InGaAl2P2Sb2 in Cm, (010) surface, 10.4 Å film / GGA-PBEsol / specific surface energy: 0.46 J m-2